According to r2SCAN, Au6Zn in R-3m has a ρ × λ (worst axis) of 9.57 ×10⁻¹⁶ Ω m².
According to r2SCAN, Bi3GaHf2 in P-4m2 has a Ga quadrupolar coupling magnitude of 45.0 MHz and a position of the highest-frequency peak in the gallium NQR spectrum of 22.5 MHz.